First-principles data

| Formula | Case | Method | Remark | Initial-state Zn 1s binding-energy shift (relative to its element's mean in the defect-free film) [eV] | Initial-state Zn 1s binding-energy shift (relative to the same atom without the defect) [eV] |
|---|---|---|---|---|---|
| amorphous In-Ga-Zn oxide (In:Ga:Zn = 3:1:2) | Zn atom (bonded to 5 O; 3.50 Å from the defect) at an O vacancy holding one H (charge +1; as H on metal; the missing O was bonded to 2 In and 1 Ga; nearest metals In at 2.0 Å, In at 2.4 Å, Ga at 2.4 Å, Ga at 3.2 Å and Zn at 3.5 Å) | DFT (r2SCAN) | not checked against measurements; a learned potential made the glass; without the cell's charged background, about 0.2 eV higher per unit of positive charge; with the core hole its sign may differ | -0.06 | 0.05 |